First-principles data

At the rev-vdW-DF2 level, Al(N(CH3)2)3Cl adsorbed on Al/Cu-terminated θ-CuAl2(101) (remark: the surface itself rearranges) shows a shortest Al–Cu bond length between adsorbate and surface of 2.60 angstrom, a nearest-neighbor distance from adsorbate Al to surface Al of 3.00 angstrom, a shortest N–Al bond length between adsorbate and surface of 1.96 angstrom, a r_max(Al–N), adsorbate-internal bonds of 2.13 angstrom, a r_max(C–N), adsorbate-internal bonds of 1.50 angstrom and a d(Al–Cl) in the adsorbate of 2.23 angstrom.

According to r²SCAN, interstitial Mn (Mn_i) in cubic copper(I) oxide (No. 224) (remark: a lower state may be missing; the guest may have taken a host atom's site) has an unpaired electron count at charge +1 of 4 and a local magnetic moment on the Mn atom in charge state +1, within its PAW sphere of 3.85 Bohr magnetons.

According to HSE06 on r²SCAN geometries, an O atom (bonded to 2 In and 1 Ga at 1.82 to 2.29 Å) in a-In-Ga-O (cation ratio In:Ga = 1:1) (quenched structure 8, no defects) (remark: such values missed their lab check; a learned potential made the glass) has a ¹⁷O NMR quadrupolar coupling parameter C_Q of 4.69 MHz.

According to PBEsol ΔSCF on r²SCAN geometries, a Mo atom (bonded to 1 H at 1.85 Å and 10 Mo at 2.60 to 3.18 Å; bonded to the added H; in the electrode's outer plane) at H on O's site (1.8 Å into the monoclinic HfO2(010) from the electrode's outer plane) in a stack of Mo(110)/m-HfO2(010)/Mo(110) stack with 5.6 extra O atoms per nm² (remark: atoms' shifts narrowly missed their lab check; one small model of the interface) has a Mo 3d core-level shift relative to the same atom in the defect-free structure of -0.24 eV, a Mo 3d initial-state shift referenced to the same atom without the defect of -0.26 eV and a final-state contribution to the Mo 3d core-level shift relative to the same atom without the defect of 0.02 eV.

According to ωB97M-V/SMD//B3LYP-D4, the O–O-preserving pathway for Hf–N cleavage by H2O2(aq) in a Hf(OH)3-NHHf(OH)3 cluster representing the oxidized surface of hafnium nitride (3 additional explicit water molecules, 1 M etchant, pathway in which the metal first binds the incoming group) (remark: this method missed its lab check; includes the metal's uptake of water; the metal may hold too few waters; forms with a further bridge, which can be much lower, were left out) has an electronic energy of the Hf–O bond-forming first transition state with respect to the separated reactants of -225.3 kJ mol⁻¹, an electronic energy ΔE of the second TS (transfer of H) measured from the separated reactants of -234.8 kJ mol⁻¹ and an electronic energy of TS3 (H transfer) relative to the separated reactants of -258.8 kJ mol⁻¹.

At the BEEF-vdW on rev-vdW-DF2 geometries level, an ordered monolayer of the phosphonic acid C11H25O3P (R-PO(OH)2 → RPO3H* + ½ H2, R = undecyl) on bare Mo(110) substrate (remark: not checked against measurements; a small difference, which magnifies errors) shows an incremental reaction energy per added molecule (3.58 → 4.09 nm⁻², negative if exothermic) of -3.5 eV.

According to r²SCAN-D4/SMD//B3LYP-D4, In–As bond scission in In(OH)2(H2O)-AsH2, a molecular model of InAs, via acidic hydrolysis with H3O⁺ in water (1 extra explicit H2O, 1 M etchant, hydrolysis) (remark: this method missed its lab check; the metal has fewer neighbors than in many solids, so may react far more easily than its film; the metal may hold too few waters; with so few waters the barrier may be far off; ωB97M-V's barriers on metals are below measured ones) has a Gibbs energy of activation at 25 °C taken as the largest increase from the reactants or any preceding minimum of 99.7 kJ mol⁻¹ and a log10 of the pseudo-first-order Eyring rate constant per bond in s⁻¹ at 25 °C and 1 mol/L etchant of -4.7.

At the HSE level, Ga on Cd's site in Mg3CdTe4 (P-43m) (an ordered alloy) shows a minimum Ga–Te interatomic distance in charge state +1 of 2.65 angstrom and a Ga displacement from the ideal lattice site, charge state +1 of 0.01 angstrom.

At the r²SCAN level, an O atom (bonded to 4 Zn at 1.93 to 1.99 Å) in a-In–Ga–Zn–O with cation ratio In:Ga:Zn = 1:1:4 (quenched structure 6, no defects) (remark: such values missed their lab check; a learned potential made the glass) shows a ¹⁷O NMR quadrupolar coupling parameter C_Q of 1.17 MHz and a η_Q of 0.57.

At the LAK with a full core hole on r²SCAN geometries level, an O atom (neighbours In at 2.07 Å (which has 5 O), In at 2.08 Å (5 O), In at 2.22 Å (6 O)) in In2O3 (amorphous) (defect-free, melt-quenched sample 7, broadened by 1 eV, energy scale aligned to the experimental peak of ZnO) (remark: not checked against measurements; a learned potential made the glass) shows an O K-edge absorption cross section at the 1st of 2 peaks of 0.86 Mb and an absolute height of the 2nd of 2 peaks in the oxygen K-edge absorption spectrum of 0.88 Mb.

At the RPBE//rev-vdW-DF2 level, the reaction Rh(cod)(Cp)* → Rh(cyclo[CCHCHCHCH])(cod)* + H* on Rh(111) precovered with 7.6 O per nm² (1.57 nm² cell, cod: 1,5-cyclooctadiene) (remark: the layer has a lower arrangement that the search missed; the layer rearranges into a higher form than its reference, and a lower one may exist; the search may have missed a lower arrangement of the layer; any barrier to entering the layer is left out) shows a TS energy vs. gas-phase reactant of 1.10 eV.

At the HSE06//r²SCAN+rVV10 level, the reaction OH(surface) + HF(g) → F(surface) + H2O(g) on hydroxylated MgO(111), with 13.1 bridging OH per nm², after replacing 1.1 OH per nm² by F (0.92 nm² cell) (remark: not checked against measurements) shows an average ΔE of reaction over the coverage range from zero to the present coverage of -0.97 eV.

At the rev-vdW-DF2 level, the reaction Hf(N(CH3)2)4(NH2)* + H* → Hf(N(CH3)2)3(NH2)* + HN(CH3)2* on Hf/N-terminated HfN(100) (remark: a much lower path may exist) shows a r(Hf···N) of the scissile bond in the transition structure of 3.39 angstrom, a N-H bond length in the transition state (forming bond) of 1.45 angstrom, a modulus of the imaginary harmonic frequency of the transition structure on a rigid slab of 717 cm^-1, a q_ads(TS), net Bader charge of -0.75 e and a ZPE difference between transition state and initial state of -0.01 eV.

At the r²SCAN+rVV10 level, the band of the bend of OH bonded to three La (mixed with the bend of OH bonded to two La; the 2nd highest in wavenumber of 3 such; 2 modes per cell) at the reacting site before the step O-H* + MoO2Cl2 → O-MoO2Cl* + HCl on hydroxyl-terminated hexagonal La2O3(0001) with a surface OH density of 10.0 nm⁻² (cell area 1.2 nm²) (remark: one of several forms of this termination) shows a relative contribution of the named vibration to the band of 66 %.

According to rev-vdW-DF2, SiH3CH3 adsorbed on Si-terminated C54-TiSi2(111) precovered with 10.3 CH3 per nm² (1.36 nm² cell) (remark: the surface itself rearranges; the layer rearranges into a lower form than its reference; the layer has a lower arrangement that the search missed; may include a further rebuilding of the surface) has a q_Bader(ads) of 0.00 e, a work function change upon adsorption, ΔΦ of -0.02 eV and a highest harmonic vibrational frequency of the adsorbate of 3025 cm^-1.

According to DD-r²SCAN, a defect pair of Ga-site Fe and a N vacancy defect (FeGa–VN) in gallium(III) nitride (spin state with total moment 4 μB for defect charge +2 and 5 μB for defect charge +1) has a generalized coordinate change ΔQ, charge states +2/+1 of 4.97 amu^½ Å and a maximum atomic displacement between charge states +2 and +1 of 0.33 angstrom.